Computed values

Crystal; Space group; Functional; Result
calcium titanium trioxide; R-3; r²SCAN; "magnitude of the Ti quadrupole coupling constant 9.53 MHz; highest ν_NQR(Ti) 2.04 MHz; EFG Vzz (O) -0.49 ×10²¹ V/m²; EFG asymmetry (O) 0.53; magnitude of the O quadrupole coupling constant 0.301 MHz; highest ν_NQR(O) 0.086 MHz"
Mg2NiCuGe2; Ibam; r²SCAN; "magnitude of the Ni quadrupole coupling constant 2.61 MHz; highest ν_NQR(Ni) 1.45 MHz; EFG Vzz (Cu) -1.08 ×10²¹ V/m²; EFG asymmetry (Cu) 0.74; magnitude of the Cu quadrupole coupling constant 5.77 MHz; highest ν_NQR(Cu) 3.14 MHz"
ZrNiH; Cmcm; r²SCAN; "magnitude of the Ni quadrupole coupling constant 21.8 MHz; highest ν_NQR(Ni) 11.1 MHz; EFG Vzz (H) 0.20 ×10²¹ V/m²; EFG asymmetry (H) 0.82; magnitude of the H quadrupole coupling constant 0.014 MHz; highest ν_NQR(H) 0.013 MHz"
Sc4GaGeC2; P-6m2; r²SCAN; "magnitude of the Ge quadrupole coupling constant 134 MHz; highest ν_NQR(Ge) 22.4 MHz; EFG Vzz (C) 0.49 ×10²¹ V/m²; EFG asymmetry (C) 0.00"
CuMg14CoO16; Pmmm; r²SCAN+U; "magnitude of the Co quadrupole coupling constant 104 MHz; highest ν_NQR(Co) 21.9 MHz"
Zr6RuSb2; P-62m; r²SCAN; "magnitude of the Sb quadrupole coupling constant 4.62 MHz; highest ν_NQR(Sb) 1.39 MHz"
V2MoTe6; C2/m; r²SCAN+rVV10; "magnitude of the Mo quadrupole coupling constant 3.21 MHz; highest ν_NQR(Mo) 0.856 MHz"
Ca3GaN3; P63/m; r²SCAN; "magnitude of the Ga quadrupole coupling constant 83.1 MHz; highest ν_NQR(Ga) 41.6 MHz; EFG Vzz (N) 3.84 ×10²¹ V/m²; EFG asymmetry (N) 0.58; magnitude of the N quadrupole coupling constant 1.90 MHz; highest ν_NQR(N) 1.70 MHz"
Ta3GeB2; P63/mmc; r²SCAN; "magnitude of the B quadrupole coupling constant 0.068 MHz; highest ν_NQR(B) 0.034 MHz"
LaHfTaN3; P21/m; r²SCAN; "magnitude of the Hf quadrupole coupling constant 786 MHz; highest ν_NQR(Hf) 161 MHz; EFG Vzz (Ta) -4.74 ×10²¹ V/m²; EFG asymmetry (Ta) 0.92; magnitude of the Ta quadrupole coupling constant 363 MHz; highest ν_NQR(Ta) 70.7 MHz"
Y4NiPd; C2/c; r²SCAN; "magnitude of the Pd quadrupole coupling constant 92.4 MHz; highest ν_NQR(Pd) 26.6 MHz"
Ho3Cu3Sb4; I-43d; r²SCAN; "magnitude of the Sb quadrupole coupling constant 218 MHz; highest ν_NQR(Sb) 65.5 MHz"
Cs3KTh2Se6; C2/m; r²SCAN+rVV10; "magnitude of the Th quadrupole coupling constant 1131 MHz; highest ν_NQR(Th) 321 MHz"
V2(OH)2BrCl; P3m1; r²SCAN+U+rVV10; "magnitude of the Cl quadrupole coupling constant 3.78 MHz; highest ν_NQR(Cl) 1.91 MHz"
YAtBr2; C2/m; r²SCAN+rVV10; "magnitude of the Br quadrupole coupling constant 71.5 MHz; highest ν_NQR(Br) 36.1 MHz"
nickeline (NiAs); P63/mmc; r²SCAN; "magnitude of the As quadrupole coupling constant 33.8 MHz; highest ν_NQR(As) 16.9 MHz"
ScZrCu2; Cmcm; r²SCAN; "magnitude of the Zr quadrupole coupling constant 8.39 MHz; highest ν_NQR(Zr) 2.38 MHz"
Sc3Pd2AuIn3; P-62m; r²SCAN; "magnitude of the Pd quadrupole coupling constant 240 MHz; highest ν_NQR(Pd) 72.0 MHz; EFG Vzz (In) 12.7 ×10²¹ V/m²; EFG asymmetry (In) 0.86; magnitude of the In quadrupole coupling constant 237 MHz; highest ν_NQR(In) 37.1 MHz"
Ba4BiO6; R-3c; r²SCAN; "magnitude of the O quadrupole coupling constant 4.11 MHz; highest ν_NQR(O) 1.21 MHz"
HfCoZn3; P21/m; r²SCAN; "magnitude of the Co quadrupole coupling constant 44.8 MHz; highest ν_NQR(Co) 9.43 MHz"
La2CrPt3As4; P-4m2; r²SCAN; "magnitude of the Cr quadrupole coupling constant 1.87 MHz; highest ν_NQR(Cr) 0.936 MHz"
NaInGeS4; Cmcm; r²SCAN+rVV10; "magnitude of the In quadrupole coupling constant 124 MHz; highest ν_NQR(In) 20.7 MHz; EFG Vzz (Ge) 1.64 ×10²¹ V/m²; EFG asymmetry (Ge) 0.60; magnitude of the Ge quadrupole coupling constant 7.76 MHz; highest ν_NQR(Ge) 1.25 MHz"
CaPtInSn; Cmc21; r²SCAN; "magnitude of the In quadrupole coupling constant 165 MHz; highest ν_NQR(In) 27.4 MHz; EFG Vzz (Sn) 10.3 ×10²¹ V/m²; EFG asymmetry (Sn) 0.16"
YRh2GeSi; I4mm; r²SCAN; "magnitude of the Ge quadrupole coupling constant 7.65 MHz; highest ν_NQR(Ge) 1.28 MHz; EFG Vzz (Si) 1.82 ×10²¹ V/m²; EFG asymmetry (Si) 0.00"